{"formula": "lanthanum monogermanide/SiGe(110) contact", "xc": "r²SCAN", "γ_int [J m⁻²]": 0.565}
{"formula": "tetragonal zinc silicon arsenide (101) on top of hexagonal tungsten disulfide (0001)", "xc": "r2SCAN+rVV10", "work of separation per unit area [J m⁻²]": 0.204, "smallest cross-interface atomic separation [Å]": 2.95, "interfacial dipole energy [eV]": 0.0492}
{"formula": "orthorhombic barium iodide (100) on top of orthorhombic TiP2S6(100)", "xc": "r2SCAN+rVV10", "work of separation per unit area [J m⁻²]": 0.220, "smallest cross-interface atomic separation [Å]": 2.90, "interfacial dipole energy [eV]": -0.128}
{"formula": "hexagonal rhenium(0001) on top of rhombohedral GST124(0001)", "xc": "r2SCAN+rVV10", "smallest cross-interface atomic separation [Å]": 2.66, "interfacial dipole energy [eV]": 0.739}
{"formula": "cubic rubidium oxide (110)/cubic silicon(110) junction", "xc": "r2SCAN+rVV10 with HSE06 band edges", "valence-band edge of the film above that of the substrate [eV]": -0.164, "conduction-band edge of the film above that of the substrate [eV]": 1.47}
{"formula": "Rh2 V1", "sg": "Cmcm, orthorhombic", "xc": "r²SCAN", "ΔE_f [eV per atom]": -0.36}
{"formula": "low-cristobalite gallium orthophosphate", "xc": "derived from HSE06 and from an estimate of the branch point (r2SCAN)", "shifted charge neutrality level (CNL) relative to the CBM [eV]": -2.098}
{"formula": "gallium nitride/a-La0.9Hf0.1O1.55 interface", "xc": "r2SCAN with hybrid band edges", "remark": "a learned potential made the glass; this method failed a lab check: barrier for electrons", "conduction-band offset ΔE_c (insulator relative to the semiconductor) [eV]": 1.79}
{"formula": "tetragonal dysprosium oxytelluride (102) on top of orthorhombic dicalcium silicide (001)", "xc": "r2SCAN+rVV10", "work of separation per unit area [J m⁻²]": 0.936, "smallest cross-interface atomic separation [Å]": 2.26, "interfacial dipole energy [eV]": -0.545}
{"formula": "AlTa gate electrode on a-Al2O3", "xc": "r²SCAN", "remark": "a learned potential made the glass", "separated-electrode WF [eV]": 4.24, "unrelaxed work of adhesion [J m⁻²]": 1.75}
{"formula": "hexagonal indium nitride (10-10)/cubic strontium titanate (100) junction", "xc": "r2SCAN+rVV10 with HSE06 band edges", "valence-band edge of the film above that of the substrate [eV]": 0.694, "conduction-band edge of the film above that of the substrate [eV]": -1.96}
{"formula": "orthorhombic AlGaN2(100) [wurtzite (11-20)] on top of rhombohedral KLaO2(10-14)", "xc": "r2SCAN+rVV10", "work of separation per unit area [J m⁻²]": 2.06, "smallest cross-interface atomic separation [Å]": 1.90, "interfacial dipole energy [eV]": 4.29}
{"formula": "R-3m CuInO2(11-20) on P42/mnm SnO2(110), fit 2", "xc": "r2SCAN+rVV10 with HSE06 band edges", "valence-band edge of the film above that of the substrate [eV]": 2.47, "conduction-band edge of the film above that of the substrate [eV]": 1.30}
{"formula": "monoclinic strontium pyroborate (001)/orthorhombic BaCu2S2(100) junction", "xc": "r2SCAN+rVV10 with HSE06 band edges", "valence-band edge of the film above that of the substrate [eV]": -2.04, "conduction-band edge of the film above that of the substrate [eV]": 2.10}
{"formula": "orthorhombic Sr3P4(100)/cubic germanium(100) junction, lattice match 2", "xc": "r2SCAN+rVV10 with HSE06 band edges", "valence-band edge of the film above that of the substrate [eV]": -0.558, "conduction-band edge of the film above that of the substrate [eV]": 0.271}
{"formula": "trigonal CaCd2P2(10-11) on top of trigonal BaMg2Sb2(0001), lattice match 2", "xc": "r2SCAN+rVV10", "work of separation per unit area [J m⁻²]": 0.889, "smallest cross-interface atomic separation [Å]": 2.46, "interfacial dipole energy [eV]": -0.0496}
{"formula": "Ga2 O1 Sc4", "sg": "I4/mmm, tetragonal", "xc": "r²SCAN", "ΔE_f [eV per atom]": -1.34}
{"formula": "cubic strontium sulfide (100) on top of hexagonal molybdenum ditelluride (0001)", "xc": "r2SCAN+rVV10", "work of separation per unit area [J m⁻²]": 0.354, "smallest cross-interface atomic separation [Å]": 3.75, "interfacial dipole energy [eV]": -0.285}
{"formula": "cubic TmIn3(100)/cubic strontium selenide (100) interface", "xc": "r2SCAN+rVV10 with HSE06 band edges", "remark": "this method failed a lab check: a barrier's change between two metals on one substrate; 4f levels left out", "Schottky barrier Φ_n [eV]": 0.334, "Schottky barrier Φ_p [eV]": 2.61}
{"formula": "monoclinic Bi2Se3O10(100) on top of rhombohedral NaInSe2(01-12)", "xc": "r2SCAN+rVV10", "work of separation per unit area [J m⁻²]": 0.708, "smallest cross-interface atomic separation [Å]": 2.36, "interfacial dipole energy [eV]": 0.298}
{"formula": "cubic gallium antimonide (100)/hexagonal molybdenum ditelluride (0001) junction, lattice match 2", "xc": "r2SCAN+rVV10 with HSE06 band edges", "valence-band edge of the film above that of the substrate [eV]": 1.06, "conduction-band edge of the film above that of the substrate [eV]": 0.464}
{"formula": "molybdenum(110) on top of hafnium silicate (101)", "xc": "r2SCAN+rVV10", "equilibrium interfacial distance d_0 [Å]": 2.11}
{"formula": "tetragonal Ti4O5(101) on top of hexagonal ruthenium(10-11), lattice match 2", "xc": "r2SCAN+rVV10", "work of separation per unit area [J m⁻²]": 4.45, "smallest cross-interface atomic separation [Å]": 2.42, "work function difference (film minus the substrate) [eV]": -1.51}
{"formula": "cubic yttrium monoselenide (100) on top of tetragonal NdSF(001)", "xc": "r2SCAN+rVV10", "smallest cross-interface atomic separation [Å]": 2.76, "interfacial dipole energy [eV]": -1.47}